Calculated properties

tantalum titanium carbide TaTiC2 (P4/mmm), (110) surface plane, thickness t = 6.6 Å by AM05 (remark: doubtful: it includes the strain energy of another functional's geometry) → γ_surf 1.8 J/m^2
α-cristobalite silica (P41212), (001) surface plane, thickness t = 7.0 Å by r2SCAN+D3(BJ) (remark: doubtful: it includes the strain energy of another functional's geometry) → γ_surf 2.3 J/m^2 [measured: SiO2 (phase not stated): mean surface energy 0.287 J/m² (surface free energy in vacuo)]
molybdenum digermanide (Pnma), (100) surface plane, thickness t = 9.5 Å by r²SCAN (remark: doubtful: it includes the strain energy of another functional's geometry) → γ_surf 1.9 J/m^2
TaRuN (P4/nmm), (100) surface, 4.5 Å film by GGA-PBE → γ_surf 2.7 J/m^2
lithium tantalum niobium oxide Li2TaNbO6 (R-3), (11-20) surface plane, thickness t = 10.4 Å by SevenNet-0 (machine-learned potential) (remark: doubtful: the cells may differ in a second way, such as a distortion that only some of them made, so their differences needn't come from the stated change) → γ_surf 0.8 J/m^2
ordered Ga0.8Al0.2As (Imm2), (100) surface plane, thickness t = 8.1 Å by r²SCAN → γ_surf 0.8 J/m^2
palladium diantimonide (C2/c), (001) surface plane, thickness t = 15.0 Å by GGA-PBEsol → γ_surf 0.8 J/m^2
cubic strontium fluoride, (311) surface plane, thickness t = 10.4 Å by r²SCAN (remark: doubtful: it includes the strain energy of another functional's geometry) → γ_surf 1.0 J/m^2 [measured: SrF2 (fluorite, Fm-3m): surface energy 0.42 J/m² (controlled cleavage)]
calcium hexaboride (Pm-3m), (110) surface plane, thickness t = 14.7 Å by rSCAN (remark: doubtful: it includes the strain energy of another functional's geometry) → γ_surf 3.1 J/m^2
hcp rhodium, (0001) surface plane, thickness t = 8.7 Å by MEAM (force field) → γ_surf 2.5 J/m^2
Ti2HfCN2 (I4/mmm), (110) surface, 6.6 Å film by PET-OMat-S (machine-learned potential) → γ_surf 1.1 J/m^2
hexagonal close-packed yttrium, (11-20) surface plane, thickness t = 9.0 Å by GGA-PBEsol → γ_surf 1.1 J/m^2
silver, (311) surface plane, thickness t = 12.5 Å by SCC-DFTB (tight binding) → γ_surf 1.2 J/m^2 [measured: Ag (Fm-3m): mean surface energy 1.14 J/m² (crystal-vapor)]
Nb (Im-3m), (110) surface, 9.3 Å film by EAM (force field) → γ_surf 2.0 J/m^2 [measured: Nb (Im-3m): mean surface energy 2.1 J/m² (high temperature, near melting point)]
NaH (Fm-3m), (110) surface, 6.8 Å film by revPBE → γ_surf 0.4 J/m^2
gallium arsenide, (110) surface plane, thickness t = 8.0 Å by r²SCAN (remark: doubtful: it includes the strain energy of another functional's geometry) → γ_surf 0.7 J/m^2 [measured: surface energy 0.73 J/m² (single crystal, (110) face, indentation bend fracture)]
rock salt zinc oxide, (001) surface plane, thickness t = 4.3 Å by PW91 (remark: doubtful: it includes the strain energy of another functional's geometry) → γ_surf 0.5 J/m^2
ruthenium diselenide (Pnnm), (100) surface plane, thickness t = 4.9 Å by GGA-PBE → γ_surf 1.5 J/m^2
yttrium scandium indium nitride YScInN3 (P3m1), (11-20) surface plane, thickness t = 5.0 Å by GGA-PBE → γ_surf 2.1 J/m^2
InSn (C2/m), (010) surface, 6.8 Å film by PET-OMAD-S (machine-learned potential) (remark: doubtful) → γ_surf 0.4 J/m^2
tantalum molybdenum carbide TaMoC2 (P-6m2), (11-20) surface plane, thickness t = 5.9 Å by r²SCAN → γ_surf 3.1 J/m^2
alpha-diniobium carbide (Pnma), (100) surface plane, thickness t = 16.3 Å by GGA-PBEsol → γ_surf 3.4 J/m^2
HgZnS2 (P3m1), (11-20) surface, 8.0 Å film by PET-OMat-S (machine-learned potential) → γ_surf 0.2 J/m^2
dimanganese antimonide (P4/nmm), (100) surface plane, thickness t = 3.9 Å by SevenNet-l3i5 (machine-learned potential) (remark: not the ground state) → γ_surf 1.0 J/m^2
WMo2 (Fmmm), (100) surface, 4.7 Å film by MACE-MPA-0 (machine-learned potential) → γ_surf 3.5 J/m^2
hexagonal molybdenum phosphide, (11-20) surface plane, thickness t = 6.4 Å by GGA-PBEsol → γ_surf 2.7 J/m^2
AlH3 (Pnnm), (010) surface, 7.3 Å film by SCAN (remark: doubtful: it includes the strain energy of another functional's geometry) → γ_surf 0.3 J/m^2
tantalum vanadium tungsten silicide TaVWSi6 (I4mm), (110) surface plane, thickness t = 4.5 Å by GGA-PBEsol → γ_surf 2.3 J/m^2
Ta-Pt compound TaPt3 (Pmmn), (100) surface plane, thickness t = 6.8 Å by CHGNet 0.3.0 (machine-learned potential) → γ_surf 0.8 J/m^2
Cs2HF (R-3m), (11-20) surface plane, thickness t = 6.6 Å by GGA-PBE → γ_surf 0.2 J/m^2
MoO2 (Fd-3m), (001) surface, 6.1 Å film by LDA+U (remark: doubtful: it includes the strain energy of another functional's geometry) → γ_surf 0.5 J/m^2
ordered Sn0.75Ge0.25 (C2/c), (001) surface plane, thickness t = 6.0 Å by MACE-MPA-0 (machine-learned potential) → γ_surf 0.4 J/m^2